Simulation summary

crystal  symmetry  system  method  remark  surface energy γ [J/m²]
tetragonal SnIr<sub>2</sub>LaSb  No. 129  (1 0 0) face, film 6.6 angstroms in thickness  HSE06 hybrid DFT  doubtful: it includes the strain energy of another functional's geometry  1.25